First-principles data

| compound | system | method | remark | (+5/+1) charge transition level above the a-InGaZnO₄ VBM [eV] |
|---|---|---|---|---|
| N on O's site near the interface of amorphous SiO2 on amorphous InGaZnO4 (model 2) | 1.5 Å into the amorphous InGaZnO4 from interface 1 | HISS | one site in one model; includes a wider rearrangement of the stack; an unsure charge correction; the same calculation in HSE06 missed its lab check | 2.40 |